First-principles data

formula	symmetry	method	distance between nearest nickel atoms [angstrom]	nearest-neighbour Sc–Ni distance [angstrom]	nearest-neighbour Sc–Cu distance [angstrom]
Sc₅Ni₂Cu	I4/mcm	r²SCAN	2.61	2.66	2.93